crystal & system & theory & remark & ¹⁴N nuclear quadrupole coupling constant [MHz] \\
\hline
w-AlN & Li-C pair (Li_Al–C_N), charge 0, spin 1/2, about Cs symmetry, nucleus: N with 4 Al at 1.88 to 1.92 Å, 3.3 Å from the atom with the most spin, mean of 2 alike & PBEsol on HSE06 geometries & this charge is never the stable one; the sign means little, as η is near 1 & -0.49 \\